Computed values

[GGA-PBE] Pt2Mo-type Ni₂V, (010) face, 3.6 Å film: surface energy = 2.8 J/m2
[AM05] Al₆In₂N₁₂ScY₃ (P31m) (remark: doubtful: it includes the strain energy of another functional's geometry): energy of mixing from InYAl2N4 and ScYAl2N4 in the P3m1 structure = 2.536 meV/atom
[LDA] HfO2, (100) film, about 9 Å thick, with Zr for the outermost Hf: mean distance to the nearest neighbour = 2.047 Å, height between the outermost atoms = 7.210 Å, distance from a replaced site to the nearest atom of the rest of the film = 2.005 Å
[GGA-PBEsol] tetragonal As₂BaNi₂ (I4/mmm), P substitutional on As, 25% P: lattice constant a = 4.050 Å, lattice constant c = 11.57 Å, mean distance from the doped site to its 4 nearest neighbours = 2.204 Å, change in volume per atom = -1.782 %
[GGA-PBEsol] InP₃Sb₂ (P6̄m2), (112̄0) face, 6.9 Å film: work function = 4.5 eV
[PBE+D3(BJ)] ordered GeS₁.₇₅Se₀.₂₅ (P3m1), P substitutional on S (site 2 of 7), 3.57% P: lattice constant a = 3.428 Å, lattice constant c = 23.07 Å, mean distance from the doped site to its 3 nearest neighbours = 2.436 Å, change in volume per atom = -0.406 %
[LDA+U] LiO₆SbSnTi (R3): hole mass (harmonic mean over directions) = 1.192 m_e
[r²SCAN] scheelite-type strontium molybdate(VI), (001) face, 12.2 Å film: electron affinity = 3.3 eV
[GGA-PBEsol] ordered InP₀.₇₅As₀.₂₅ (Amm2), neutral In-on-P antisite (site 2 of 2), 32-atom cell: mean outward shift of the defect site's first shell of neighbours = 0.173 Å, largest shift of a host atom = 0.241 Å
[GGA-PBEsol] CILa, neutral vacancy on the I sublattice in a sheet, 24-atom cell: height between the outermost atoms = 7.302 Å, mean outward shift of the defect site's first shell of neighbours = 0.120 Å, largest shift of a host atom = 0.124 Å
[GGA-PBE] KTaO₃ (potassium metatantalate) (P4/mmm), neutral vacancy on the Ta sublattice, under -1% of biaxial strain in the (001) plane, 30-atom cell: net spin moment of the cell = 5 μB, largest spin moment on one atom = 0.641 μB
[LDA] anti-NiAs-type niobium(III) nitride, Cl substitutional on N, 1 in 18: density of states within about 0.4 eV of the Fermi level = 0.250 states/eV per atom
[WC] ZrN (zirconium(III) nitride) (P6₃/mmc), (101̄0) face, 5.5 Å film: surface energy = 2.4 J/m2
[r²SCAN] ordered Ga₀.₆Al₀.₄Sb (Imm2), (100) face, 4.3 Å film: surface energy = 0.5 J/m2
[GGA-PBE] GePb (F4̄3m), (110) face, 6.8 Å film: surface energy = 0.5 J/m2
[LDA] SiO2 (C2221), (110) surface, 12.9 Å film: surface energy = 1.8 J/m2 [lab value: SiO2 (amorphous): mean surface energy = 0.259 J/m² (296 K, surface enthalpy, dried precipitated silica gel, heat of solution calorimetry)]
[r²SCAN] SrF₂ (strontium difluoride), thin (111)-oriented layer, about 10 Å thick, with H for the outermost F: electron affinity = 0.9 eV
[r²SCAN] CNNb₂ (R3̄m), (112̄0) face, 9.5 Å film: work function = 3.5 eV
[PBE+D3] HgMg₂O₄Zn (Amm2) (remark: doubtful: it includes the strain energy of another functional's geometry): formation energy = -1.7 eV/atom
[GGA-PBEsol] Mg₂S₃SeZn₂ (P3m1), (112̄0) face, 5.9 Å film: electron affinity = 3.3 eV
[r²SCAN+D3(BJ)] In4TeSe2S (P3m1), As substituting for Se (site 2 of 2), 1 in 8 (remark: doubtful: the moment doesn't fit the electron count, so bands are partly filled on this k-mesh): net spin moment of the cell = 0.686 μB, largest spin moment on one atom = 0.080 μB
[r²SCAN] YGa2 (P6/mmm): density of states within about 0.4 eV of the Fermi level = 0.400 states/eV per atom
[GGA-PBEsol] NiSi₂Ti, thin (001)-oriented layer, about 10 Å thick (on the ordered crystal's own axes): density of states within about 0.2 eV of the Fermi level = 0.668 states/eV per atom
[HSE06@PBE] ZnS (zinc monosulfide) (I4̄m2), under -1% of biaxial strain in the (001) plane: calculated widest gap near the Fermi level = 3.419 eV, calculated gap between filled and empty levels = 3.419 eV [lab value: unstrained ZnS (cubic, F-43m): band gap = 3.68 eV (298 K)]